When TiTaCr (Imma) is calculated with r2SCAN, the largest atomic moment is 1.86 μB, the magnetisation is 0.00 T, the size of the spin polarisation at Fermi level is 0.00 % and the lead of parallel spins over the best other order is -58 meV per magnetic atom. When Be4MgN4Zn (P-3m1, no. 164) is calculated with r2SCAN, the density is 3.96 g/cm³ and the cohesive energy is 4.73 eV/atom. We ran r2SCAN on Ag3O4PdY (P-1, no. 2) and found that its formation energy is -1.23 eV per atom. We ran r2SCAN on the (112) O4V3Zn surface (Pm-3m, no. 221) and found that its surface energy is 1.39 J/m². When Nb3Mn3ZnSi2 (P-62m) is calculated with r2SCAN, the shear modulus is 96 GPa and the Young's modulus is 236 GPa. When Si2SrV3 (Cmcm, no. 63) is calculated with r2SCAN, the largest atomic moment is 1.52 μB, the magnetisation is 0.00 T, the size of the spin polarisation at Fermi level is 0.00 % and the lead of parallel spins over the best other order is -37 meV per magnetic atom. When ordered ZrI1.5Br0.5 (Pmn21, no. 31) is calculated with r2SCAN+rVV10, the net magnetic moment is 0.00 μB per atom. As measured, Ga2O (phase not stated) has a formation enthalpy of -85 kcal/mol (298 K). We ran r2SCAN on Ga2O (gallium suboxide) (P-3m1, no. 164) and found that its formation energy is -1.01 eV per atom. When C4Ta2Ti3 (C2/m, no. 12) is calculated with r2SCAN, the bulk modulus is 234 GPa. When Co2MgO3 (C2/m, no. 12) is calculated with r2SCAN+U, the largest atomic moment is 2.59 μB, the magnetisation is 0.00 T and the lead of parallel spins over the best other order is -35 meV per magnetic atom. We ran PBEsol on the (10-14) LaMoN3 surface (R3c, no. 161) and found that its surface energy is 1.35 J/m². We ran HSEsol on BrCl10Cs4ISb2 (P4/mmm, no. 123) and found that its computed band gap with spin-orbit coupling is 0.76 eV, its density is 3.70 g/cm³ and its energy above competing phases is 11 meV/atom. When Cr2NiO6Zr (Pna21, no. 33) is calculated with r2SCAN+U, the formation energy is -2.46 eV per atom. When Ti2V3P5 (C2221) is calculated with r2SCAN+rVV10, the volume is 14.8 Å³ per atom. We ran r2SCAN on AsCd (Pbca, no. 61) and found that its formation energy is -0.16 eV per atom. We ran r2SCAN on the (10-13) surface of Co2Rh (P63/mmc) and found that its surface energy is 2.43 J/m².